crystal; space group; system; theory; remark; result
BeCd2SeTe2; Imm2; (100) surface, 8.4 Å film; HSE; -; "nearest-neighbor distance averaged over all atoms 2.510 angstrom; slab thickness between the outermost nuclei 6.920 angstrom; shortest nearest-neighbor distance 2.160 angstrom"
Pt4Ag2Se3S3; P3m1; -; TPSS; doubtful: the gap is so narrow that the bands may be inverted; effective mass of electrons 0.16 m0
SrSbO2Cl; P21/m; (010) surface, 8.3 Å film; r²SCAN+rVV10; -; CBM depth below vacuum 2.08 eV
MnPdO4; C2/m; freestanding sheet, layer number N = 1; r²SCAN+rVV10; not the ground state; cleavage energy 0.37 J/m²
CdI2-type CoBr2; -; freestanding sheet, layer number N = 1; r²SCAN+rVV10; -; VBM depth below vacuum 6.64 eV
InNiF6 (10-10); R-3; film thickness 4.4 Å; GGA-PBEsol; -; CBM depth below vacuum 8.36 eV
Ba2SrPd; Immm; -; r²SCAN+SOC; doubtful: it includes the strain energy of another functional's geometry; E_form -0.37 eV atom⁻¹
Ge5S2Se2Te (010); Cm; film thickness 7.8 Å; GGA-PBEsol; -; VBM depth below vacuum 4.86 eV
VInSbF6; P3; -; rVV10; -; maximum site-projected spin moment 2.282 Bohr magnetons
AsPSe3; C2/m; -; PBEsol+D3(BJ); doubtful: it includes the strain energy of another functional's geometry; mixing enthalpy with respect to C2/m P2Se3 and C2/m As2Se3 0.754 meV atom⁻¹
CdSnAsSb; Cc; -; PET-MAD-S 1.6+D3(BJ) (machine-learned potential); -; atomic volume 30.9 Å^3/atom
AuCuSn2; P-1; Sb_Sn (site 3 of 3), 1-in-12 replacement; vdW-DF-cx; -; electronic density of states near the Fermi level (within about 0.4 eV) 0.371 states/eV per atom
Ga3Al2BAs6; P3m1; neutral Ga-on-As antisite (site 5 of 6), 48-atom cell, from the pure elements; vdW-DF2; doubtful; formation energy E_f 1.07 eV
SrSnS2; P2_1/m; -; HSE; -; theoretical lowest direct band-gap energy E_dir 0.753 eV
CuAl7; P4/mmm; neutral Al vacancy (site 1 of 4), 32-atom cell; r²SCAN; -; "average nearest-neighbor outward relaxation at the defect site -0.044 angstrom; largest displacement of a host atom 0.195 angstrom"
La2PtAl (11-20); R3m; film thickness 11.3 Å; r²SCAN; -; work function Φ 3.20 eV